DFT results

HfTlS2Cl (P21/m) (+3% [010] uniaxial strain, lateral dimensions fixed) was studied in hybrid DFT (HSE06), where its calculated bandgap energy equals 2.3 eV.
GeBiTe3 (R-3) (+4.5% [1-100] uniaxial strain) was studied in DD-r2SCANH, where its calculated bandgap energy equals 0.7 eV.
RuO4 (I-42m) was studied in MN12-SX, where its calculated bandgap energy equals 4.0 eV.
the cesium sodium phosphide CsNa2P (R-3m) was studied in SCAN0, where its calculated bandgap energy equals 1.6 eV.
Within DFT (LDA), the vanadium nickel silicide VNiSi (Imma) (constrained to the NbNiSi lattice) is found to have a calculated bandgap energy of 0.0 eV.
intermetallic YCuSn (P4/nmm) was studied in DFT (LDA), where its calculated bandgap energy equals 0.0 eV.
Within GLLB-SC, BiBa2SbO6 (R-3) (+2% equibiaxial strain in (0001), other strain components zero) is found to have a calculated bandgap energy of 3.3 eV.
ScAuGe (F-43m) (+1.6% uniaxial strain along [111], other dimensions held) was studied in r2SCANh, where its calculated bandgap energy equals 0.6 eV.